Calculations on tetragonal cesium lithium yttrium chloride (Cs2LiYCl6) (P4/mmm) (P4/mmm ordering, 67% unlike pairs) with DFT (PBEsol) yield an energy relative to the Fm-3m ordering of 42.28 meV per atom. With r²SCAN+rVV10, we obtain for WMoO6 (P4/mmm) (P4/mmm order with 33% unlike pairs) (remark: doubtful: it includes the strain energy of another functional's geometry) an energy relative to the Fm-3m ordering of -0.954 meV per atom.